First-principles data

Formula	Space group	System	Method	Remark	Result
TaNb2N3	#155	V_Ta[0] center, under -1% of biaxial strain in the (0001) plane, 24-atom cell	mBJ	doubtful: the moment doesn't fit the electron count, so bands are partly filled on this k-mesh	net spin moment of the cell 1.148 μB; largest spin moment on one atom 0.160 μB
GaAl5As6	P3m1	neutral Ga vacancy, 48-atom cell	PBE	doubtful: the moment doesn't fit the electron count, so bands are partly filled on this k-mesh	net spin moment of the cell 0.835 μB; largest spin moment on one atom 0.158 μB
ordered SnGe0.5Si1.5N4	#6	C_N center (site 6 of 8), 6.25% C	PBEsol+D3(BJ)	-	net spin moment of the cell 1 μB; largest spin moment on one atom 0.379 μB
n = 2 Ruddlesden–Popper Sr3Ti2O7	-	Fe_Ti center, 1 in 4	PBEsol	-	net spin moment of the cell 1.999 μB